Simulation summary

MoN₂Ti [P3̄m1], P-3m1 order with 62% unlike pairs / MACE-MPA-0 (machine-learned potential) / arithmetic mean of the Voigt and Reuss shear moduli: 151.9 GPa / modulus of elasticity (Hill average): 396.7 GPa / maximum zone-centre phonon frequency ω_max of the modelled cell: 563.0 cm-1 / ΔE relative to the Cc configuration: -18.77 meV atom⁻¹ / Voigt-Reuss-Hill Poisson ratio ν_VRH: 0.306 / polycrystalline longitudinal sound velocity: 8.674 km s⁻¹
Al₂CoRu [P4/mmm], +1% uniaxial strain along [110] / DFT-LDA / density of states N(E) averaged over approximately E_F ± 0.2 eV: 0.582 states/eV per atom / average Fermi velocity: 4.123 10⁵ m/s
Al₃GaIn₂P₆ [P4̄m2], -2% biaxial strain in the (110) plane / GGA-PBEsol / ε_⊥ (normal to the (110) plane): 2.036 %
Cd3Hg3Be5ZnS12 [P31m], -1.5% biaxial strain in the (0001) plane / r²SCAN / calculated direct band gap: 1.084 eV
HfOS [P213], +1.5% biaxial strain in the (001) plane, other dimensions held / GGA-PBEsol / calculated direct band gap: 3.469 eV
SC16 aluminum arsenide / MACE-MPA-0 (machine-learned potential) / speed of sound (shear waves, polycrystal): 2.985 km s⁻¹ / θ_D from elastic constants: 353.8 K [experiment: AlAs (sphalerite, F-43m): Debye temperature 417 K]
Ga4P3As [Cm] / revPBE / calculated direct band gap: 1.129 eV
aluminum chloride (AlCl₃) [C2/m] / r²SCAN / electron effective mass m*: 1.00 m₀